Computed values

| crystal | space group | case | theory | isotropic ¹³C hyperfine coupling a [MHz] | axial ¹³C hyperfine coupling b (A∥ = a + 2b) [MHz] | net spin on the atom (in its Voronoi cell) [electrons] |
|---|---|---|---|---|---|---|
| C | Fd-3m | B on C's site next to B on C's site, charge -1, spin 1/2, about D3d symmetry, nucleus: C with 4 C at 1.53 to 1.54 Å, 3.81 Å from the atom with the most spin, mean of 6 alike | PBEsol on HSE06 geometries | 3.65 | 1.02 | 0.006 |
| 4H-SiC | P6_3mc, no. 186 | interstitial Mo atom (Mo_i), 4H polytype, charge +1, spin 1/2, about C3v symmetry, nucleus: C with 4 Si at 1.88 Å, 5.08 Å from the atom with the most spin, mean of 3 alike | DD-PBE0 on HSE06 geometries | 4.84 | 0.64 | 0.005 |